DFT results

one molecule of H2O on freestanding holey graphene with one carbon hexagon removed and the 6 C atoms bordering the hole exchanged for O, at the transition state for passing through
functional: r²SCAN+rVV10
widening of the opening (mean in-plane move of the nearest atoms away from the guest): 0.01 Å
largest displacement of an atom of the sheet: 0.02 Å
deformation energy of the sheet: 0.01 eV
net spin moment: 0.00 μB